Task: estimate the LC-ωPBE-D3(BJ)/SMD//B3LYP-D4 result for Y–O bond cleavage in YCl2(H2O)-OY(OH)2(H2O) (a cluster model of Y2O3) by HF in aqueous solution (alternative path (not the lowest found) with the incoming ligand adding to the metal first, 3 extra explicit waters, 1 M etchant) (remark: this method missed its lab check; the metal has fewer neighbors than in many solids, so may react far more easily than its film; the metal may hold too few waters; ωB97M-V's barriers on metals are below measured ones; forms with a further bridge, which can be much lower, were left out).
Answer: Gibbs free energy barrier at 25 °C (largest rise from the reactants or any preceding minimum) 57.0 kJ mol⁻¹

Q: What does HSE06//r2SCAN+rVV10 give for the reaction HF(g) → HF(surface, split or whole) on fluorinated α-Al2O3(0001), with 15.3 bridging F per nm², after adsorbing 5.8 HF per nm² (1.37 nm² cell) (remark: not checked against measurements; a rebuilt layer, which a real surface needn't reach)?
A: The mean differential reaction energy over the range from zero to this coverage is -0.63 eV and the mean energy change of the reaction on going from 4.4 nm⁻² to this coverage is -0.61 eV.

Task: estimate the HISS result for the vacancy-Be pair (V(Ga)–Be(Ga)) in gallium arsenide (spin-polarized, total moment 3 μB at charge state -1 and 2 μB at charge state -2, not the lowest-energy structure but a metastable one at charge state -1) (remark: the spin is unsure; the pair isn't bound at some charges; such values missed their lab check).
Answer: E(q = -1, Req of q = -2) − E(q = -1, Req of q = -1) 0.20 eV, HR factor, q = -1, starting at the q = -2 geometry 21, ħΩ (charge -1, -1/-2 configuration coordinate) 9 meV, E(q = -2, Req of q = -1) − E(q = -2, Req of q = -2) 0.28 eV, HR factor, q = -2, starting at the q = -1 geometry 20 and ħΩ (charge -2, -1/-2 configuration coordinate) 13 meV

Q: What does r2SCAN meta-GGA give for an O atom (bonded to 3 In and 1 Ga; 3.74 Å from the defect) at interstitial H (charge +1; as a hydroxyl; nearest metals In at 2.6 Å, In at 2.6 Å, In at 2.6 Å, In at 2.8 Å and In at 3.2 Å) in a-In-Ga-O (cation ratio In:Ga = 3:1) (remark: not checked against measurements; a learned potential made the glass; includes a lasting rearrangement of the glass; without the cell's charged background, about 0.2 eV higher per unit of positive charge; with the core hole its sign may differ)?
A: The initial-state O 1s binding energy relative to the average for oxygen in the defect-free film is 0.01 eV and the ΔEB(O 1s, initial state) with respect to the same site in the defect-free cell is 0.00 eV.

Q: What does r2SCAN+rVV10 give for the reaction Y-O-H* + SiH3(NiPr2) → Y-O-SiH3* + HNiPr2 (next cycle's ligand exchange; following O-H* + YCp3 → O-Y(C5H5)2* + CpH and then O-Y(C5H5)2* + H2O → O-Y(C5H5)(OH)* + CpH and then O-Y(C5H5)(OH)* + H2O → O-Y(OH)2* + CpH; the grafted Y is bonded to three O and one OH of the surface) on α-cristobalite SiO2(101) surface with 4.9 single silanol groups/nm² (A_cell = 1.63 nm²) (remark: a surface group had already gained or lost an atom, unlike in the equation; the reference surface relaxed to a lower form; the starting fragment isn't quite the equation's; charges from the smooth valence density)?
A: The atoms-in-molecules (Bader) charge on the reacting oxygen in the activated complex is -1.49 e, the atoms-in-molecules (Bader) charge on the reacting hydrogen in the activated complex is 0.58 e, the atoms-in-molecules (Bader) charge on the reacting silicon in the activated complex is 2.79 e and the atoms-in-molecules (Bader) charge on the reacting nitrogen in the activated complex is -1.35 e.

Task: estimate the r2SCAN meta-GGA result for Zn2SnO4 (P4122) with Zr on 12.5% of the Zn sites (3.1×10²¹ cm⁻³) (periodic array of neutral dopants, site beside 4 O, at the undoped r2SCAN lattice, site symmetry 1, no spin-orbit coupling) (remark: not checked against measurements; the host is distorted throughout the cell; another form is close in energy, and other methods may prefer it).
Answer: dopant-induced VB edge shift (host-core reference) -0.062 eV, band-unfolding weight of the VBM state 71 % and VBM weight on Zr 0.2 %

Q: What does HSE06 on r2SCAN geometries give for a Ga atom (bonded to 4 O at 1.83 to 1.93 Å) in a-Ga-Zn-O (cation ratio Ga:Zn = 2:1) (defect-free, melt-quenched sample 6) (remark: such values missed their lab check; a learned potential made the glass)?
A: The gallium-71 quadrupolar coupling C_Q is 19.9 MHz.

Q: What does HSE06 hybrid DFT give for a Ga-on-La substitution in hexagonal lanthanum oxide (P-3m1, #164) (remark: r2SCAN misplaces the host's 4f levels; the host's gap may be too narrow)?
A: The trap level Et − Ev (0/−2) is 4.04 eV and the trap depth Ec − Et (0/−2) is 1.19 eV.